DFT results

Lu3As2Se (space group I4/mmm, no. 139), spin-orbit: if heavy by the Boltzmann equation for a metal (on r2SCAN's electron-phonon coupling, with PBEsol's spin-orbit correction) -> phonon-limited resistivity at 300 K 17.07 μΩ cm, phonon-limited resistivity at 300 K along the best direction in r2SCAN, with any correction for spin-orbit coupling 16.89 μΩ cm, ratio of the highest to the lowest resistivity by direction in r2SCAN, with any correction for spin-orbit coupling 1.03, mean free path of electrons at 300 K in r2SCAN, with any correction for spin-orbit coupling 13.0 nm, Drude lifetime of the electrons at 300 K in r2SCAN, with any correction for spin-orbit coupling 14.1 fs, resistivity at 300 K of a square wire 8 nm wide in r2SCAN, with any correction for spin-orbit coupling 34.6 μΩ cm
BiRhTe (space group Pbca) by r2SCAN+rVV10 -> energy of formation -0.43 eV/atom